Calculated properties

| Compound | Case | Method | Remark | Gallium-71 quadrupolar coupling C_Q [MHz] | EFG asymmetry parameter η |
|---|---|---|---|---|---|
| a-InGaZnO$_{4}$ | Ga atom (bonded to 4 O; 2.37 Å from the defect) at interstitial H (charge +1; as a hydroxyl; nearest metals Ga at 2.4 Å, Ga at 2.6 Å, In at 2.7 Å, In at 2.8 Å and In at 2.8 Å) | DFT (r2SCAN) | such values missed their lab check; a learned potential made the glass | -30.1 | 0.36 |